crystal & symmetry & method & result \\
\hline
tetragonal Nb$_4$HfC$_4$ & #87 & r2SCAN & mass per unit volume 8.68 g/cc; signed distance to the hull of all other phases (positive above) 50 meV atom⁻¹; cohesive energy 7.67 eV per atom; DOS at E$_F$ 0.46 per eV per atom \\
Pd2S3 & Pmmn & r²SCAN+rVV10 & mass per unit volume 4.84 g/cc; signed distance to the hull of all other phases (positive above) 85 meV atom⁻¹; cohesive energy 3.93 eV per atom \\
Mg2ZnS3 & Cc & r²SCAN+rVV10 & mass per unit volume 2.71 g/cc; signed distance to the hull of all other phases (positive above) 50 meV atom⁻¹; cohesive energy 3.83 eV per atom \\
rhombohedral VTiO$_3$ & #161 & r²SCAN+U+rVV10 & mass per unit volume 4.72 g/cc; signed distance to the hull of all other phases (positive above) 15 meV atom⁻¹ \\
monoclinic V$_4$Nb$_4$CrBa$_7$O$_{24}$ & #5 & HSE06 & mass per unit volume 6.23 g/cc; signed distance to the hull of all other phases (positive above) 46 meV atom⁻¹ \\
NaNbS6 & Cc & r2SCAN & mass per unit volume 2.96 g/cc; signed distance to the hull of all other phases (positive above) -12 meV atom⁻¹; cohesive energy 3.91 eV per atom \\
tetragonal MgKP & #129 & r²SCAN+rVV10 & mass per unit volume 2.12 g/cc; signed distance to the hull of all other phases (positive above) -172 meV atom⁻¹; cohesive energy 2.91 eV per atom \\
orthorhombic Pt$_3$Cs$_2$Se$_4$ & #69 & r²SCAN+rVV10 & mass per unit volume 7.56 g/cc; signed distance to the hull of all other phases (positive above) -9 meV atom⁻¹; cohesive energy 4.23 eV per atom \\